Simulation summary

We ran r2SCAN+rVV10//rev-vdW-DF2 on the reaction SiCl* + H* → HCl* + Si* on Mo(321) (remark: the same calculation in rev-vdW-DF2 missed its lab check; the barrier may be far too high, as the path may not begin at the reactant's lowest pose; probably too high; only an estimate, as no saddle converged) and found that its activation energy E<sub>a</sub> (reference: reactants adsorbed separately) is 1.83 eV.